- amorphous indium-zinc oxide (5:1 In:Zn), In atom (with a share of the trapped electrons; neighbours O at 2.05, 2.06 and 2.43 Å; nearest metal In at 2.91 Å; 2.26 Å from the defect) at an O vacancy (charge 0; the missing O was bonded to 3 In; nearest metals In at 2.3 Å, In at 2.3 Å, In at 2.4 Å, In at 2.8 Å and In at 3.2 Å): r²SCAN (remark: a learned potential made the glass) gain of s electrons in the atom's sphere (relative to the same atom without the defect) 0.17
- α-cristobalite SiO2(101) with 4.9 single silanols per nm², surface O atom (bonded to H and Si, and to Sc of the adsorbate; level with the adsorbate-free surface's top heavy atom) beside the adsorbed product of the step O-Sc(C5H5)2* + O3 → O-Sc(C5H5)(C5H5O3)* (earlier: ScCp3 binds at O-H and loses Cp as CpH), coverage 0.61 per nm²: r2SCAN ΔSCF on r2SCAN+rVV10 geometries (remark: its lab check passed, but had no case like this; the product may have lower forms) core-level O 1s binding energy (from the vacuum level of the adsorbate-free surface, calibrated to one measured line) 539.65 eV, core-level O 1s binding-energy shift (relative to the substrate's own line) 1.67 eV, initial-state part of the O 1s shift (relative to the substrate's own line) 1.52 eV, final-state (screening) part of the O 1s shift (relative to the substrate's own line) 0.15 eV
- amorphous indium-zinc oxide (2:1 In:Zn), In atom (bonded to 5 O; to 6 O without the defect; 2.39 Å from the defect) at an O vacancy (charge 0; the missing O was bonded to 3 In and 1 Zn; nearest metals In at 1.2 Å, In at 2.2 Å, In at 2.4 Å, Zn at 2.6 Å and In at 3.6 Å): LAK on r2SCAN geometries (remark: such values missed their lab check, which had only other elements; a learned potential made the glass; it may ionize in a larger cell) quadrupole coupling C_Q of ¹¹⁵In 254 MHz
- H-covered Ge(110), reaction Si2H6(g) + H* → Si2H5* + H2(g) (exchange with a surface group; the molecule's Si atom gives one of its own H atoms to the leaving group, and takes the surface's) at a surface Ge atom, 1.36 nm² cell: ωB97M-V//r2SCAN+rVV10 with a CCSD(T) cluster correction (remark: not checked against measurements) adsorption energy before reaction (negative if bound) -0.28 eV, reaction energy (from the separated reactants to the separated products) -0.41 eV, reaction energy (from the separated reactants to the adsorbed products, before desorption) -0.44 eV, desorption energy of the gaseous product 0.03 eV
- layer of atomic N on the Si-terminated tetragonal WSi2(112) surface, θ_N = 4.8 atoms/nm²: BEEF-vdW on rescaled rev-vdW-DF2 geometries (remark: the same calculation in rev-vdW-DF2 missed its lab check on pure metals) mean adsorption energy per N atom (N taken from gaseous NH3 minus 3/2 H2, negative if exothermic) 0.03 eV
- OH⁻-induced rupture of the Ge–Ge bond in the model germanium cluster Ge(OH)3-GeH3 in water with N(CH3)4⁺ present, explicit solvation by 3 extra waters, 1 molar etchant in preassociated form, associative channel: LC-ωPBE-D3(BJ)/SMD//B3LYP-D4 (remark: this method missed its lab check) Gibbs energy of the reactant complex relative to the separated reactants (25 °C) 10.7 kJ/mol, Gibbs energy of the first transition state relative to the separated reactants (Ge-O forms, 25 °C) 34.6 kJ/mol, Gibbs energy of the first intermediate relative to the separated reactants (adduct, 25 °C) 17.2 kJ/mol, Gibbs energy of the second transition state relative to the separated reactants (Ge-Ge breaks, 25 °C) 70.2 kJ/mol, Gibbs energy of the second intermediate relative to the separated reactants (with the bond broken and a new group on the center, 25 °C) 65.4 kJ/mol, Gibbs energy of the third transition state relative to the separated reactants (H transfer, 25 °C) 78.1 kJ/mol
- clean Cu2O(111) surface, C atom (in CH3; bonded to 3 H, and to O of the surface) of reacted AlMe2(OiPr) (split into C4H10AlO (on Cu and O) and CH3 (on O)), adsorbed at a surface density of 0.81 × 10¹⁴ per cm²: HSE06 ΔSCF on r2SCAN+rVV10 geometries (remark: not checked against measurements; another termination may be more stable; the surface is metastable, as it has a lower form; includes a rearrangement of the slab; other products may be lower; less sure, as electrons probably drifted into a level that the hole pulls down) core-level C 1s binding-energy shift (relative to C bonded to 3 H and Al in gaseous AlMe2(OiPr)) 1.85 eV
- reaction ScCp2* + H* → Sc(Cp)* + CpH* on Sc/Si-terminated ScSi(010) (axes c < a < b): rev-vdW-DF2 (remark: this method puts whole depositions too far uphill) reaction energy (each species adsorbed separately) 1.84 eV
- rhombohedral BaO3Ti, Mn_Ti: DD-RSH-CAM (remark: a further charge may be stable; this method missed its lab check) highest stable charge 3 e
- CH3N(CH2)CH3* → CH3N(CH2)CH2* + H* on the Al-terminated NiAl(100) surface: RPBE//rev-vdW-DF2 activation barrier from the adsorbed reactant 1.24 eV
- amorphous In-Ga-Zn oxide (In:Ga:Zn = 3:1:1), O atom (bonded to 1 In and 2 Ga; 3.78 Å from the defect) at interstitial H (charge -1; as a hydroxyl; nearest metals Ga at 2.4 Å, In at 2.5 Å, In at 2.6 Å, Ga at 2.9 Å and In at 3.1 Å): r²SCAN (remark: not checked against measurements; a learned potential made the glass; it may ionize in a larger cell; metals trap two of the electrons, and in HSE06 such forms are almost never as stable as charge +1; includes a lasting rearrangement of the glass; without the cell's charged background, about 0.2 eV higher per unit of positive charge; with the core hole its sign may differ) initial-state O 1s binding-energy shift (relative to its element's mean in the defect-free film) 0.31 eV, initial-state O 1s binding-energy shift (relative to the same atom without the defect) 0.11 eV
- unsupported 6-cation-layer ZrO2 (001) slab cleaved from the antipolar Pbca phase, indices based on a 10.1 × 5.3 × 5.1 Å cell, adsorbate-free, 1 Ge on the Zr sublattice per 53 Å² cell, dopants in the second cation plane from the surface: LDA on r2SCAN+rVV10 geometries (remark: the same calculation in r2SCAN+rVV10 missed its lab check) segregation energy from the film's middle (negative if favorable) -0.446 eV per Ge
- layered hexagonal (held flat) AlN with Mg on 25% of the cation sites and V on 12.5% of the cation sites, stress-free, one quasi-random Al30Mg12V6N48 cell: DFT-LDA (remark: not checked against measurements) lattice constant a 3.342 Å, lattice constant c 4.137 Å
- hafnon (HfO4Si), Co_Hf, charge +1, spin 3, about C1 symmetry, nucleus: Si with 4 O at 1.59 to 1.67 Å, 3.34 Å from the atom with the most spin: HSE (remark: a lower, rearranged state exists; the ground state is unsure; the isotropic part lacks core polarization) principal ²⁹Si hyperfine value (smallest in size) 4.33 MHz, principal ²⁹Si hyperfine value (middle in size) 4.95 MHz, principal ²⁹Si hyperfine value (largest in size) 5.23 MHz
- orthorhombic RhSi (Pnma), Ge_Si, chemical potentials bounded by the elemental phases or spontaneous vacancy formation, competing compounds not considered: RPBE on r2SCAN geometries (remark: not checked against measurements) solution energy (Rh-rich, Ge from bulk Ge) -0.95 eV, solution energy (Si-rich, Ge from bulk Ge) 0.63 eV
- hexagonal CW (P-6m2), freestanding 3.06 nm thick membrane with (11-20) surface orientation, made, 21-layer slab: PBEsol on rescaled r2SCAN geometries (remark: this method missed its lab check on elements' work functions) work function 4.71 eV